Calculated properties

Calculations on TiGe2O6 [P-31m] with r2SCANh yield a calculated Eg of 3.45 eV.
Calculations on SrPdH₆ [#166] (keeping the SrNiH₆ lattice) with DD-r2SCANH yield a calculated Eg of 2.94 eV.
Calculations on V₃S₂ [#139] with rVV10 yield a density of states within about 0.2 eV of the Fermi energy of 0.691 states/eV per atom, an isotropic shear modulus μ (Hill approximation) of 47.12 GPa, a Young's modulus (Voigt–Reuss–Hill average) of 117.3 GPa, a second-order elastic constant C11 of 299.7 GPa, a second-order elastic constant C12 of 76.88 GPa and a second-order elastic constant C13 of 16.69 GPa.
With PBEsol, we obtain for RhCu₂Al [#99] a bulk modulus B of 178 GPa.